Calculated properties

1. RuAl(110) (clean surface), surface Ru atom (bonded to 6 Al and 4 Ru, and to Al of the adsorbate; level with the adsorbate-free surface's top heavy atom) beside reacted AlMeCl2 (split into CH3AlCl (on Ru) and Cl (on Al and Ru)), at a coverage of 1.00/nm²: r²SCAN+rVV10 (remark: other products may be lower) shortest bond length Ru-Al 2.55 Å, longest bond length Ru-Al 2.61 Å, shortest bond length Ru-Ru 2.80 Å, longest bond length Ru-Ru 3.14 Å, bond length Ru-Al (to the adsorbate) 2.44 Å